Calculated properties

formula  case  theory  remark  result
2H-MoSe2 (P63/mmc) with Nb on 4.17% of the Mo sites (6.7×10²⁰ cm⁻³)  bulk layered crystal, periodic array of neutral dopants, at the undoped r2SCAN+rVV10 lattice, no spin-orbit coupling  HSE06 on r2SCAN+rVV10 geometries  this method missed its lab check  c-axis optical mass m*_opt (undoped host, rigid bands, same hole concentration) 1.23 m₀; optical (conductivity) effective mass of holes normal to the c axis (undoped host, RBA, same carrier density) 0.806 m₀
2H-WS2 (P63/mmc) with a substitutional Nb_W density of 5.7×10²⁰ cm⁻³ (3.12% of the W sublattice)  bulk layered material, ordered neutral dopants, lattice constants fixed at pristine r2SCAN+rVV10 values, SOC neglected  TASK on r2SCAN+rVV10 geometries  the same calculation in HSE06 missed its lab check  c-axis optical mass m*_opt (undoped host, rigid bands, same hole concentration) 0.914 m₀; optical (conductivity) effective mass of holes normal to the c axis (undoped host, RBA, same carrier density) 0.675 m₀
4H-SiC (P63mc) with Sb on 2.78% of the C sites (1.3×10²¹ cm⁻³)  periodic array of neutral dopants, site beside 4 Si (hexagonal), at the undoped r2SCAN lattice, site symmetry 3m, no spin-orbit coupling  r2SCAN meta-GGA  the same calculation in HSE06 missed its lab check; another form is close in energy, and other methods may prefer it  conductivity effective mass along c (pristine host, rigid-band model, same electron density) 0.694 m₀; rigid-band optical mass m*_opt perpendicular to c of the undoped crystal at matched electron density 0.376 m₀
Si3Ge (P-4m2) with Sb on 6.25% of the Ge sites (7.5×10²⁰ cm⁻³)  ordered alloy, periodic array of neutral dopants, at the undoped r2SCAN lattice, no spin-orbit coupling  r2SCAN meta-GGA  the same calculation in HSE06 missed its lab check  conductivity effective mass along c (pristine host, rigid-band model, same electron density) 0.426 m₀; rigid-band optical mass m*_opt perpendicular to c of the undoped crystal at matched electron density 0.453 m₀
Sb-substituted Si3Ge (P-4m2, 2.08% of Ge atoms replaced, dopant density 2.5×10²⁰ cm⁻³)  periodically doped ordered alloy, neutral impurities, r2SCAN cell parameters from before doping, excluding SOC  LAK on r2SCAN geometries  the same calculation in HSE06 missed its lab check  conductivity effective mass along c (pristine host, rigid-band model, same electron density) 0.359 m₀; rigid-band optical mass m*_opt perpendicular to c of the undoped crystal at matched electron density 0.515 m₀
SnO2 (tetragonal, P42/mnm) with 3.12% Sb occupancy of the Sn site (8.6×10²⁰ cm⁻³)  periodically doped with neutral impurities, r2SCAN cell parameters from before doping, excluding SOC  HSE06 on r2SCAN geometries  this method missed its lab check  conductivity effective mass along c (pristine host, rigid-band model, same electron density) 0.316 m₀; rigid-band optical mass m*_opt perpendicular to c of the undoped crystal at matched electron density 0.389 m₀
Si3Ge (P-4m2) with B on 4.17% of the Si sites (1.5×10²¹ cm⁻³)  ordered alloy, periodic array of neutral dopants, site beside 4 Si, at the undoped r2SCAN lattice, site symmetry -42m, no spin-orbit coupling  HSE06 on r2SCAN geometries  this method missed its lab check; another form is close in energy, and other methods may prefer it  c-axis optical mass m*_opt (undoped host, rigid bands, same hole concentration) 0.374 m₀; optical (conductivity) effective mass of holes normal to the c axis (undoped host, RBA, same carrier density) 0.375 m₀
InGaZnO4 (R3m) with Si on 25% of the In sites (3.1×10²¹ cm⁻³)  crystal with Ga and Zn in separate layers, periodic array of neutral dopants, at the undoped r2SCAN lattice, no spin-orbit coupling  HSE06 on r2SCAN geometries  this method missed its lab check  conductivity effective mass along c (pristine host, rigid-band model, same electron density) 1.05 m₀; rigid-band optical mass m*_opt perpendicular to c of the undoped crystal at matched electron density 0.532 m₀
InGaZnO4:Sb (R3m, 25% substitution on the Zn site, [Sb] = 3.1×10²¹ cm⁻³)  layered Ga/Zn ordering, periodically repeated neutral impurities of C_s symmetry, r2SCAN lattice of the pure host crystal, spin-orbit coupling not included  HSE06 on r2SCAN geometries  this method missed its lab check  conductivity effective mass along c (pristine host, rigid-band model, same electron density) 1.05 m₀; rigid-band optical mass m*_opt perpendicular to c of the undoped crystal at matched electron density 0.532 m₀
InGaZnO4:Lu (R3m, 25% substitution on the Zn site, [Lu] = 3.1×10²¹ cm⁻³)  crystalline, Ga and Zn in distinct layers, ordered neutral dopants, lattice constants fixed at pristine r2SCAN values, SOC neglected  HSE06 on r2SCAN geometries  this method missed its lab check  conductivity effective mass along c (pristine host, rigid-band model, same electron density) 1.05 m₀; rigid-band optical mass m*_opt perpendicular to c of the undoped crystal at matched electron density 0.532 m₀
SnO2 (tetragonal, P42/mnm) with 1.56% Cl occupancy of the O site (8.6×10²⁰ cm⁻³)  ordered neutral dopants, lattice constants fixed at pristine r2SCAN values, dopant site symmetry mm2, SOC neglected  TASK on r2SCAN geometries  the same calculation in HSE06 missed its lab check; another form is close in energy, and other methods may prefer it  conductivity effective mass along c (pristine host, rigid-band model, same electron density) 0.343 m₀; rigid-band optical mass m*_opt perpendicular to c of the undoped crystal at matched electron density 0.415 m₀
GaN (P63mc) with Ge on 2.08% of the Ga sites (9.2×10²⁰ cm⁻³)  periodic array of neutral dopants, at the undoped r2SCAN lattice, no spin-orbit coupling  TASK on r2SCAN geometries  the same calculation in HSE06 missed its lab check  conductivity effective mass along c (pristine host, rigid-band model, same electron density) 0.374 m₀; rigid-band optical mass m*_opt perpendicular to c of the undoped crystal at matched electron density 0.425 m₀